First-principles data

Compound; Space group; System; expt.; Theory; Result
Cs2SiP2; Ibam; -; -; PBE; energy of formation -0.51 eV per atom
HfB2O5; P4/nbm; -; -; DD-r2SCANH with spin-orbit coupling; excess of the least direct gap over the band gap by DD-r2SCANH 0.00 eV
C15 HfV2; Fd-3m; (111) surface; -; r2SCAN; surface energy 2.09 J/m²
HgAu2SiTe4; I222; -; -; r2SCAN+rVV10; "density 7.94 g/cm³; cohesive energy 2.96 eV/atom"
delafossite LaCuO2; -; -; -; PBE; calculated least direct gap 2.51 eV
MnCoSn; P6_3/mmc; -; saturation moment per atom 0.7 μB (Ni2In type); r2SCAN; "largest atomic moment 3.75 μB; magnetisation 1.17 T; size of the spin polarisation at Fermi level 12 %"
La2Au2ZnGe; Pmmn; no spin; -; r2SCAN; volume 23.9 Å³ per atom
Ca3TlGe; Cmcm; -; -; r2SCAN; volume 29.6 Å³ per atom
Sc3Zr3C2S4; R3m; -; -; r2SCAN; volume 16.2 Å³ per atom
Eu2(CN2)Cl2; C2/m; -; -; PBE; energy of formation -1.52 eV per atom
scheelite-type BaMoO4; -; -; density 4.975 g/cm³ (scheelite); r2SCAN+rVV10; "density 5.00 g/cm³; energy above competing phases -92 meV/atom; cohesive energy 6.06 eV/atom"
ordered PdSe0.5S1.5; P2_1; -; -; r2SCAN+rVV10; volume 19.9 Å³ per atom
FeGe; I-4m2; -; FeGe (B20, P213): saturation moment per atom 0.5 μB (bulk, field-saturated helimagnet); r2SCAN; net moment 0.00 μB per atom
AuInTe2; I-42d; -; -; HSE06+D3; net moment 0.00 μB per atom
CsMoO2F3; Imma; -; -; r2SCAN; calculated band gap 3.93 eV
Tl2MgHgF6; Fm-3m; -; -; HSE06; calculated least direct gap 4.62 eV